First-principles data

With r2SCAN+rVV10, we obtain for Ba4GeI4 (C2/m) (at 300 K) a median velocity of phonons carrying heat along the best-conducting direction of 1.0 km/s and a κ-weighted median phonon lifetime for transport along the most conductive direction of 10 ps. Calculations on O1-cobalt dioxide (absolute temperature 600 K) with r2SCAN+U+rVV10 yield a median vg (heat carriers, lowest-κ direction) of 1.5 km/s and a median heat-carrier lifetime in the least thermally conductive direction of 17 ps. Calculations on BaSn3O4 (P-62c) (at 300 K) with r2SCAN meta-GGA yield a median velocity of phonons carrying heat along the best-conducting direction of 2.0 km/s and a κ-weighted median phonon lifetime for transport along the most conductive direction of 13 ps. With r2SCAN meta-GGA, we obtain for SrPdIrO6 (P-31c) (absolute temperature 300 K) a median velocity of phonons carrying heat along the best-conducting direction of 2.0 km/s and a κ-weighted median phonon lifetime for transport along the most conductive direction of 11 ps.